| formula | symmetry | system | functional | remark | result |
|---|---|---|---|---|---|
| SrMo2O4(AsO4)2 | P21/c | - | r2SCAN+rVV10 | - | calculated E_g 3.17 eV |
| Mg2Al3CrS8 | R-3m | - | Boltzmann equation in the hybrid HSE06 | without scattering by spins | HSE06 Boltzmann-transport lattice thermal conductivity anisotropy (highest/lowest direction) at room temperature 1.19; HSE06-BTE phonon thermal conductivity at room temperature, minimised over all directions 12.13 W/m-K; HSE06 lattice thermal conductivity κ_lat at room temperature, averaged over x, y and z 12.9 W/m-K |
| Ta2MoS6 | Cm | - | optB86b-vdW | - | formation energy per atom -1.06 eV/atom |
| trirutile MgTa2O6 | - | temperature: 300 | HSE06 | - | κ_L along c at room temperature (HSE06, phonon BTE) 6.10 W/m-K |
| LiBeSb | P63mc | - | r2SCAN | - | density 4.50 g/cm³; E_compound − E_competing phases 15 meV atom⁻¹; E_coh 2.97 eV/atom |
| GeSiTe3 | R-3 | - | HSE06 | - | net spin moment 0.00 μB/atom |
| Heusler Co2HfGa | - | - | r2SCAN, for the best-conducting or the mean polarisation | above a zero of ε1 at 1.12 eV that is too damped to count | energy of the first plasmon for the polarisation of highest conductivity or averaged over polarisations 16.49 eV |
| Ni3Sb | Pmmn | - | Ziman's formula (on r2SCAN's electron-phonon coupling, with PBEsol's spin-orbit correction) | - | temperature coefficient of resistivity (TCR) due to electron-phonon scattering at room temperature 0.361 % per K |